## a Si vacancy with added 4 H near the interface of SiO2 on the polar faces of 4H-SiC, 0.7 Å into the 4H-SiC from interface 1, the Si face, (0001), of 4H-SiC against SiO2
hybrid DFT (HSE06) results
remark: one site in one model; the defect moves or rebonds away from this site; includes a wider rearrangement of the stack; a broken-symmetry spin state; its depth differs with its charge; not checked against measurements
binding energy (positive if bound) relative to 4 free H atoms (charge +2 before and after): 9.65 eV